Computed values

According to DFT (r2SCAN), Cd substituting for Ru (Cd_{Ru}) in AlRu (space group Pm-3m, No. 221) has a partial charge on cadmium from Bader analysis of -0.50 e, a μ(Cd) of 0 μ_B, a trace of the relaxation volume tensor of 6.3 Å³, a shortest Cd-Al interatomic distance of 2.74 Å and a shortest Cd-Ru interatomic distance of 2.93 Å.